| Compound | Symmetry | Case | Method | Result |
|---|---|---|---|---|
| 4H-germanium | - | uniaxially strained by -2.4% along [112̄0] | HSE06 hybrid DFT | calculated lowest direct bandgap 0.548 eV; strain energy per atom 6.138 meV atom⁻¹; σ (uniaxial, tension positive) -3.623 GPa |
| trigonal CsLiTeCl₆ | P312, #149 | - | revPBE0 | calculated bandgap 4.63 eV |